DFT results

[transition-state theory on r²SCAN+rVV10] a-SiO2 with an OH site density of 4.1 sites/nm², reaction Mo(cht)(CO)3 → Mo(cht)(CO)2* + CO (Mo(cht)(CO)3 = tricarbonyl(cycloheptatriene)molybdenum) at a full inhibitor layer of bis(dimethylamino)dimethylsilane (bound by SiMe2(NMe2)2 + H* → SiC4H12N* + C2H7N; 2.1 per nm²), less one molecule per cell,, 1.45 nm² supercell, gas pressure 10 Pa (remark: not checked against measurements; a lower path may exist; an unconfirmed saddle; one patch of a glass that a learned potential made; the reference layer relaxed to a lower form; the separated products may be too high; the slab has a lower form; with estimated vibrations): log10(net TOF / s⁻¹) at 150 °C, without competing reactions = -15.6, log10(net TOF / s⁻¹) at 250 °C, without competing reactions = -12.5, log10(net TOF / s⁻¹) at 350 °C, without competing reactions = -10.4